{"formula": "Hf2Pd", "sg": "I4/mmm", "case": "r2SCAN structure", "xc": "PBEsol", "⟨vF⟩ [×10⁵ m/s]": 5.31}
{"formula": "Al2Pd", "sg": "Fm-3m", "case": "structure optimized with r2SCAN", "xc": "LAK", "⟨vF⟩ [×10⁵ m/s]": 11.8}
{"formula": "Hg4Pt", "sg": "Im-3m", "case": "structure optimized with r2SCAN", "xc": "LAK", "⟨vF⟩ [×10⁵ m/s]": 7.91}
{"formula": "LiS6Ti3", "sg": "P-3m1", "case": "structure optimized with r2SCAN", "xc": "HSE06", "remark": "without dispersion, so weakly bound layers or chains may lie too far apart", "⟨vF⟩ [×10⁵ m/s]": 4.28}
{"formula": "LaPdSn", "sg": "P-62m", "case": "structure optimized with r2SCAN", "xc": "r2SCAN", "⟨vF⟩ [×10⁵ m/s]": 4.14}
{"formula": "Al2Ba", "sg": "Fd-3m", "case": "structure optimized with r2SCAN", "xc": "HSE06", "⟨vF⟩ [×10⁵ m/s]": 7.96}
{"formula": "beta′-AgCd", "case": "structure optimized with r2SCAN", "xc": "r2SCAN + SOC", "remark": "the lattice has imaginary phonons at 295 K in one or more functionals", "⟨vF⟩ [×10⁵ m/s]": 16.0}
{"formula": "As2Pt2Sr", "sg": "P2_1/c", "case": "relaxed using the r2SCAN functional, b the shortest axis and a the longest", "xc": "HSE06", "⟨vF⟩ [×10⁵ m/s]": 4.62}
{"formula": "CaCu4P2", "sg": "P42/mnm", "case": "r2SCAN structure", "xc": "HSE06", "⟨vF⟩ [×10⁵ m/s]": 7.09}
{"formula": "AlCuY", "sg": "P-62m", "case": "structure optimized with r2SCAN", "xc": "LAK", "⟨vF⟩ [×10⁵ m/s]": 4.55}
{"formula": "RuSb", "sg": "Pnma", "case": "at the r2SCAN equilibrium geometry, lattice constants ordered b < a < c", "xc": "HSE06", "⟨vF⟩ [×10⁵ m/s]": 4.62}
{"formula": "rhodium monosilicide", "sg": "P2_1/c", "case": "structure optimized with r2SCAN, axes chosen so that c > b > a", "xc": "PBEsol", "⟨vF⟩ [×10⁵ m/s]": 3.79}
{"formula": "GeLiZn", "sg": "P-6m2", "case": "structure optimized with r2SCAN", "xc": "HSE06", "⟨vF⟩ [×10⁵ m/s]": 9.29}
{"formula": "BaBiCu", "sg": "P6_3/mmc", "case": "structure optimized with r2SCAN", "xc": "PBEsol", "remark": "without dispersion, so weakly bound layers or chains may lie too far apart; its Fermi surface is small, so slight doping could change this greatly; it has a gap, or nearly one, in some functional, so may be no metal", "⟨vF⟩ [×10⁵ m/s]": 3.35}
{"formula": "CoGa8Lu2", "sg": "P4/mmm", "case": "structure optimized with r2SCAN", "xc": "HSE06", "⟨vF⟩ [×10⁵ m/s]": 9.01}
{"formula": "Hf2Ni3Si4", "sg": "Cmce", "case": "r2SCAN-relaxed structure, a < c < b", "xc": "PBEsol", "⟨vF⟩ [×10⁵ m/s]": 3.87}